KCrP<sub>2</sub>S<sub>7</sub> (C2)
functional: r²SCAN
mean Bader charge on potassium atoms: 0.88 e
mean Bader charge on chromium atoms: 1.42 e
mean Bader charge on phosphorus atoms: 1.61 e
mean Bader charge on sulfur atoms: -0.79 e